Crystal  Symmetry  System  Functional  Remark  Result
hexagonal NiLaSb  P6$_{3}$/mmc  -  r²SCAN  -  volume per atom 23.8 Å³/atom
trigonal Zn$_{7}$CaO$_{8}$  P3m1  -  PBEsol+D3(BJ)  -  electron band mass 0.19 m_e
rhombohedral SnHgCl$_{6}$  R-3  -  PBEsol  without LO-TO splitting  ω$_{max}$(Γ) 296 cm⁻¹
Ag2CdVTe4  I-42m  uniaxial strain ∥ [001]: -1.5%  N12  -  total magnetic moment per atom 0.12 μ_B/atom